## Cd2SeS [Cm]
PET-OMAD-S (machine-learned potential) results
Hill-averaged shear modulus GH: 15.60 GPa
VRH Young's modulus: 42.79 GPa
mixing energy relative to CdSe and CdS in the P63mc structure: 2.489 meV/atom
Poisson's ratio νH in the Hill approximation: 0.371
polycrystalline P-wave velocity: 3.796 km s⁻¹
aggregate shear-wave velocity VS: 1.718 km s⁻¹

## InGa2As3 [Cm]
PBEsol results
Hill-averaged shear modulus GH: 35.26 GPa
VRH Young's modulus: 88.64 GPa

## RuCoGeSi [P21]
MACE-MPA-0 (machine-learned potential) results
Hill-averaged shear modulus GH: 100.6 GPa
VRH Young's modulus: 256.2 GPa
Poisson's ratio νH in the Hill approximation: 0.273
polycrystalline P-wave velocity: 6.194 km s⁻¹
aggregate shear-wave velocity VS: 3.460 km s⁻¹
Debye temperature derived from elastic moduli: 489.3 K

## PbZr2SnO8 [Cmm2]
SevenNet-0+D3(BJ) (machine-learned potential) results
Hill-averaged shear modulus GH: 68.67 GPa
VRH Young's modulus: 181.5 GPa
max. Γ phonon freq. (computed cell): 710.1 cm-1
mixing energy relative to PbSn3O8 and PbZr3O8 in the Cmmm structure: 17.50 meV/atom

## BiSb5Ni6 [R32]
SevenNet-l3i5 (machine-learned potential) results
Hill-averaged shear modulus GH: 39.83 GPa
VRH Young's modulus: 106.2 GPa
max. Γ phonon freq. (computed cell): 227.9 cm-1
mixing energy relative to BiNi and SbNi in the P63/mmc structure: 1.589 meV/atom

## Sn3PbSeS3 [P4/mmm]
r2SCAN results
Hill-averaged shear modulus GH: 31.51 GPa
VRH Young's modulus: 79.95 GPa
Poisson's ratio νH in the Hill approximation: 0.269
polycrystalline P-wave velocity: 4.094 km s⁻¹
aggregate shear-wave velocity VS: 2.302 km s⁻¹
Debye temperature derived from elastic moduli: 258.1 K

## La2HfTiO7 [Imma]
MACE-MPA-0 (machine-learned potential) results
Hill-averaged shear modulus GH: 85.38 GPa
VRH Young's modulus: 220.9 GPa
max. Γ phonon freq. (computed cell): 709.5 cm-1
mixing energy relative to La2Hf2O7 and La2Ti2O7 in the Fd-3m structure: 0.982 meV/atom
Poisson's ratio νH in the Hill approximation: 0.294
polycrystalline P-wave velocity: 6.565 km s⁻¹

## WMoAl10 [P312]
PET-MAD-S 1.6 (machine-learned potential) results
Hill-averaged shear modulus GH: 88.27 GPa
VRH Young's modulus: 215.1 GPa
single-crystal elastic constant C11: 235.2 GPa
single-crystal elastic constant C12: 79.59 GPa
single-crystal elastic constant C13: 61.79 GPa
single-crystal elastic constant C33: 270.8 GPa

## B4AlSbAs4 [Cm]
PET-OMAD-S (machine-learned potential) results
Hill-averaged shear modulus GH: 72.80 GPa
VRH Young's modulus: 178.1 GPa
max. Γ phonon freq. (computed cell): 655.5 cm-1
mixing energy relative to B4AlSb5 and B4AlAs5 in the Cm structure: 3.345 meV/atom
Poisson's ratio νH in the Hill approximation: 0.224
calculated Vickers hardness (empirical relation): 10.99 GPa

## BVS4 [I-4]
PET-OMat-S (machine-learned potential) results
Hill-averaged shear modulus GH: 13.55 GPa
VRH Young's modulus: 33.18 GPa
single-crystal elastic constant C11: 31.92 GPa
single-crystal elastic constant C12: 4.16 GPa
single-crystal elastic constant C13: 18.17 GPa
single-crystal elastic constant C33: 54.43 GPa

## SrBi2O6 [P-31m]
PBEsol results
Hill-averaged shear modulus GH: 35.84 GPa
VRH Young's modulus: 93.46 GPa
single-crystal elastic constant C11: 171.2 GPa
single-crystal elastic constant C12: 90.49 GPa
single-crystal elastic constant C13: 47.18 GPa
single-crystal elastic constant C33: 80.16 GPa

## CaZrO3 [Imma]
rigid-ion Morse (force field) results
Hill-averaged shear modulus GH: 94.51 GPa
VRH Young's modulus: 242.7 GPa
max. Γ phonon freq. (computed cell): 924.1 cm-1
Poisson's ratio νH in the Hill approximation: 0.284
polycrystalline P-wave velocity: 8.330 km s⁻¹
aggregate shear-wave velocity VS: 4.576 km s⁻¹
lab value: CaZrO3 (Pnma): Young's modulus = 180 GPa (ceramic)